Formula & Case & Functional & Remark & Result \\
\hline
Si(100)-(2×1):Br with one Br per dimer atom & etch step (*Si)2(*SiBr)SiBr + H2O(g) → (*Si)2SiBr(OH) + *SiHBr (H2O breaking the Si-Si dimer bond), 1.18 nm² cell & transition-state theory on RPBE//r2SCAN+rVV10 & r2SCAN+rVV10 missed its lab check on barriers & log10 of the reaction rate per free site in s⁻¹ from the gas phase at 1 Torr and 25 °C -36.4; log10 of the reaction rate per free site in s⁻¹ from the gas phase at 1 Torr and 250 °C -19.9; log10 of the reaction rate per free site in s⁻¹ from the gas phase at 1 Torr and 600 °C -11.0 \\
a-Si3N4 with 4.3 NH2/nm² and 4.3 NH/nm² & etch step (*N)2(*NH)Si(NH2) + HF(g) → (*N)2SiF(NH2)···*NH2 (HF adding across the Si-N back bond (to *NH)), at the Si that starts bonded to N at 1.71, N at 1.71, N at 1.81 and N at 1.85 Å, 1.16 nm² cell & transition-state theory on rev-vdW-DF2//r2SCAN+rVV10 & r2SCAN+rVV10 missed its lab check on barriers; a lower path may exist; its edge-sharing tetrahedra may be unusually reactive; one patch of a glass that a learned potential made; one site of one small amorphous model; the surface is metastable, as it has a lower form & log10 of the reaction rate per free site in s⁻¹ from the gas phase at 1 Torr and 250 °C -5.2; log10 of the reaction rate per free site in s⁻¹ from the gas phase at 1 Torr and 600 °C -2.3; log10 of the rate constant in s⁻¹ for reaction from the adsorbed state at 25 °C -15.6; log10 of the rate constant in s⁻¹ for reaction from the adsorbed state at 250 °C -3.7; log10 of the rate constant in s⁻¹ for reaction from the adsorbed state at 600 °C 2.6 \\
adsorbate-free Ge-terminated Si(001) surface with 2×1 periodicity & reaction SiH2Cl2(g) → SiHCl2* + H* (dissociative adsorption) at the two atoms of one dimer (bare Ge and bare Ge), 2.36 nm² cell & transition-state theory on HSE06-D3(BJ)//r2SCAN+rVV10 & r2SCAN+rVV10 missed its lab check on barriers & log10 of the reaction rate per free site in s⁻¹ from the gas at 1 Torr and 400 °C 0.9; log10 of the reaction rate per free site in s⁻¹ from the gas at 1 Torr and 600 °C 1.1; log10 of the reaction rate per free site in s⁻¹ from the gas at 1 Torr and 800 °C 1.3; log10 of the reaction rate per free site in s⁻¹ from the gas at 1 Torr and 1000 °C 1.4; log10 of the rate constant in s⁻¹ from the adsorbed state at 400 °C 7.5; log10 of the rate constant in s⁻¹ from the adsorbed state at 600 °C 8.5 \\
OH-terminated α-cristobalite SiO2(101) with 4.9 OH nm⁻² as single silanols & reaction O-SiH2(NEt2)* + H → O-SiH2(NEtCHMe)* + H2 (hydrogen abstraction by a radical; following O-H* + SiH2(NEt2)2 → O-SiH2(NEt2)* + HNEt2; the grafted Si is bonded to one O of the surface), 1.63 nm² cell & transition-state theory on HSE06-D3(BJ)//r2SCAN+rVV10 & not checked against measurements & log10 of the reaction rate per free site (s⁻¹) from the gas phase at 1 Torr and 100 °C 4.8; log10 of the reaction rate per free site (s⁻¹) from the gas phase at 1 Torr and 200 °C 4.9; log10 of the reaction rate per free site (s⁻¹) from the gas phase at 1 Torr and 300 °C 4.9; log10 of the reaction rate per free site (s⁻¹) from the gas phase at 1 Torr and 400 °C 5.0 \\